Within rev-vdW-DF2, the point defect P_S (site 2 of 4) in trigonal indium gallium sulfide InGa3S4 (space group P3m1) (substituted fraction x = 1/16) (remark: doubtful: the moment doesn't fit the electron count, so bands are partly filled on this k-mesh) is found to have a total spin moment per cell of 0.556 Bohr magnetons and a maximum spin magnetic moment on a single atom of 0.062 Bohr magnetons. ScAl2In3N6 (space group C2/m) was studied in DFT (PBEsol) (remark: without LO-TO splitting), where its highest Γ-point phonon frequency equals 630 cm^-1.